Calculated properties

MgScPtAu in F-43m by AM05 → electronic density of states near the Fermi level (within about 0.2 eV) 0.502 states/eV per atom, average vF 7.778 10⁵ m/s